- amorphous multicomponent oxide with In, Ga and Zn cations in a mole ratio of 4:2:3, Ga atom (bonded to 4 O; 3.01 Å from the defect) at interstitial H (charge +1; as a hydroxyl; nearest metals Zn at 2.3 Å, Zn at 2.4 Å, Zn at 2.4 Å, In at 2.5 Å and Ga at 3.0 Å): HSE06 on r2SCAN geometries (remark: such values missed their lab check; a learned potential made the glass) ⁷¹Ga quadrupolar coupling constant C_Q 18.8 MHz
- reaction AlCpCl2* → AlCl2* + (Cp)* on Al-terminated γ-TiAl(110): harmonic transition-state theory on rev-vdW-DF2 (remark: this method missed its lab check on barriers) log10 of the forward rate constant in s⁻¹ at 200 °C 8.9, log10 of the forward rate constant in s⁻¹ at 300 °C 9.6, log10 of the forward rate constant in s⁻¹ at 400 °C 10.1, log10 of the reverse rate constant in s⁻¹ at 300 °C, per site at unit coverages 10.1, reactive sticking coefficient at 300 °C (log10) 0.0
- Cu(111) with Co on 1/4 of the lattice sites of the first layer: DFT (PBEsol) (remark: the added element's arrangement is assumed) vacuum work function 4.97 eV
- polar orthorhombic (Pca21) ZrO2 with Sc on 12.5% of the cation sites and Ta on 12.5% of the cation sites, stress-free, one quasi-random Zr24Sc4Ta4O64 cell: DFT-LDA (remark: not checked against measurements) mean electronic dielectric constant 5.57
- the sublimation 1/2 Mo2O2Cl8(s) → MoCl4O(g), molecular crystal, space group P-1, 1 formula unit per primitive cell: r2SCAN-D4//rev-vdW-DF2 (remark: the same calculation in rev-vdW-DF2 missed its lab check on differences between like compounds) electronic energy change on sublimation (no vibrational terms) 66.8 kJ/mol, sublimation enthalpy ΔH_sub at 298 K 61.9 kJ/mol
- Ga-Zn-O in the amorphous phase (Ga:Zn at. ratio 5:1), Zn atom (neighbours O at 1.90, 1.91 and 1.99 Å; nearest metal Zn at 2.94 Å; 2.82 Å from the defect) at interstitial H (charge +1; as a hydroxyl; nearest metals Zn at 2.4 Å, Ga at 2.6 Å, Ga at 2.6 Å, Zn at 2.8 Å and Zn at 2.8 Å): HSE06 ΔSCF on r2SCAN geometries (remark: not checked against measurements; a learned potential made the glass; without the cell's charged background, about 0.2 eV higher per unit of positive charge) Zn 2p BE shift vs. mean Zn BE of the defect-free film 0.68 eV
- dissociative electron attachment to gas-phase SiHFClBr yielding SiHFCl⁻ + Br: r2SCAN-D4//ωB97X-D3(BJ) (remark: not checked against measurements) thermochemical threshold at 0 K 2.17 eV
- Cl in place of Si at the B20 CoSi(001) ∥ O-terminated α-quartz SiO₂(0001) coincidence interface, minimum-energy site, areal solute density 1/1.54 nm⁻², commensurate 8:7 surface cells, θ = 0°, ε(SiO₂) = 2.9%, 1.8%: r2SCAN meta-GGA (remark: an idealized interface, with no sites tried inside the SiO2; the partner has distorted; the host has moments that may be an artifact; the interface was relaxed in a higher electronic state) d_min(Cl-Co) at the Cl solute 2.20 Å, d_min(Cl-O) at the Cl solute 2.80 Å, Bader partial charge of the Cl impurity atom -0.57 e, magnetic moment of the Cl solute (Hirshfeld) 0.03 μ_B, Voronoi volume V_V of solute Cl 20.5 Å3
- perovskite CaTiO₃ with 1 Mg substituting for Ti and 1 O vacancy per 8 formula units, stress-free P1 cell, most stable ordering found, pseudocubic frame with a ≤ b ≤ c: r2SCAN+rVV10 (remark: not checked against measurements; the cell is polar, so this may be a frozen ferroelectric's response; includes local shifts around the defects) ionic polarisation using formal charges 6.8 μC/cm2
- monoclinic HfO₂, diffusion of interstitial Pd, path: the lowest for long-range travel within one plane, charge +2: HSE06 hybrid DFT (remark: not checked against measurements) migration barrier E_m 3.73 eV, volume of migration, defined as +∂E_m/∂p 11.2 Å3, slope of migration energy vs. tensile biaxial strain in the (001) plane 168 meV/%, strain sensitivity of the diffusion (migration) barrier, ∂E_m/∂ε, uniaxial stress along [100], tension positive -22 meV/%
- Al(C₂H₅)Br/Al₃Sc(111) with mixed Al/Sc termination: r2SCAN+rVV10//rev-vdW-DF2 (remark: the same calculation in rev-vdW-DF2 missed its lab check) formation energy ΔE_f with respect to solid aluminum and gaseous HBr, CH₄ and H₂ -0.98 eV
- reaction TiI* → Ti* + I* on Si/Ti-terminated C54-TiSi2(131) (axes a < b < c): optB88-vdW//rev-vdW-DF2 (remark: this method puts whole depositions too far uphill) reaction energy E_rxn, non-interacting separate adsorbates 0.67 eV